Computed values

wurtzite GaN, Sc at the Ga position next to Sc at the Ga position | hybrid DFT (HSE06) | association energy for Fermi energy at the valence band edge (positive if bound): 0.01 eV | association energy for Fermi energy at mid-gap (positive if bound): 0.01 eV | association energy for Fermi energy at the conduction band edge (positive if bound): 0.01 eV | association energy for neutral defects (positive if bound): 0.01 eV
monoclinic ZrO2 [P21/c], Sr on Zr's site next to a vacancy of O | hybrid DFT (HSE06) | association energy for (Sr<sub>Zr</sub>-V<sub>O</sub>)<sup>×</sup> from Sr<sub>Zr</sub>′′ + V<sub>O</sub><sup>••</sup> (positive if bound): 1.70 eV | association energy for (Sr<sub>Zr</sub>-V<sub>O</sub>)′ from Sr<sub>Zr</sub>′′ + V<sub>O</sub><sup>•</sup> (positive if bound): 1.06 eV | association energy for (Sr<sub>Zr</sub>-V<sub>O</sub>)′′ from Sr<sub>Zr</sub>′′ + V<sub>O</sub><sup>×</sup> (positive if bound): 0.27 eV
sapphire (Al<sub>2</sub>O<sub>3</sub>), H in an interstitial position next to an O interstitial | DFT (r2SCAN) (remark: the host may rearrange around H_i–O_i(-3)) | association energy for (H<sub>i</sub>-O<sub>i</sub>)′′′ from H<sub>i</sub>′ + O<sub>i</sub>′′ (positive if bound): -0.24 eV
monoclinic Ga<sub>2</sub>O<sub>3</sub>, In at the Ga position next to In at the Ga position | PBE0 | association energy for (In<sub>Ga</sub>-In<sub>Ga</sub>)<sup>×</sup> from In<sub>Ga</sub><sup>×</sup> + In<sub>Ga</sub><sup>×</sup> (positive if bound): 0.01 eV